DFT results

crystal  symmetry  method  result
Ac₃LaTe₆  No. 167  r²SCAN+rVV10  magnetic moment 0.00 μ_B/atom
BaLa2ThO6  P21/m  r²SCAN  enthalpy of formation -3.57 eV per atom